Simulation summary

Al11RuMg in C2/m, No. 12 was studied in r2SCAN, where its minimum ruthenium–aluminum bond distance d_min equals 2.57 Å, its shortest Al–Al bond length equals 2.60 Å and its minimum magnesium–aluminum bond distance d_min equals 3.18 Å.

C8H4FNO2 in P2_1/c, No. 14 was studied in r2SCAN+rVV10, where its minimum hydrogen–nitrogen bond distance d_min equals 1.03 Å, its minimum carbon–hydrogen bond distance d_min equals 1.08 Å, its minimum carbon–oxygen bond distance d_min equals 1.21 Å, its minimum carbon–fluorine bond distance d_min equals 1.34 Å and its shortest C–C bond length equals 1.38 Å.

BiY3Se in Pnma, No. 62 was studied in r2SCAN+rVV10, where its minimum yttrium–selenium bond distance d_min equals 2.75 Å and its minimum yttrium–bismuth bond distance d_min equals 3.22 Å.

Sc2PtIn in P4/mmm was studied in r2SCAN, where its minimum scandium–platinum bond distance d_min equals 2.83 Å and its minimum scandium–indium bond distance d_min equals 3.13 Å.